HfTaS2Se2 (Cm), sheet, 1 layer
functional: LDA
remark: doubtful
workfunction: 5.17 eV

rhombohedral Pd2NiSn4(10-11) surface (R-3m), film thickness 10.8 Å
functional: r2SCAN
workfunction: 4.46 eV

tetragonal ThAu2Si2(100) surface (I4/mmm), film thickness 4.3 Å
functional: MS0
workfunction: 4.26 eV

rhombohedral Sc2SeS(11-20) surface (R3m), film thickness 10.9 Å
functional: r2SCAN+rVV10
workfunction: 3.26 eV

monoclinic W6Ag(110) surface (C2/m), film thickness 8.1 Å
functional: HSE06
workfunction: 3.95 eV

tetragonal Al4Si(100) surface (I4/m), film thickness 12.5 Å
functional: LDA
workfunction: 4.31 eV

TiAl8 (I4/mmm), (001) surface, 7.8 Å film
functional: PBEsol
workfunction: 4.32 eV

tetragonal Ca5AuZn4(110) surface (P4/mmm), film thickness 5.1 Å
functional: HSE06
remark: doubtful
workfunction: 2.88 eV